When the orthorhombic CaZn2In(101) surface [Pmma, no. 51] (Zn-terminated, with In beneath and, on the other side, Ca-terminated, with Zn beneath) is calculated with r²SCAN, the surface energy averaged over both terminations is 0.92 J/m2 and the average of the principal surface stresses (mean of both faces, tension positive) is 0.8 N/m.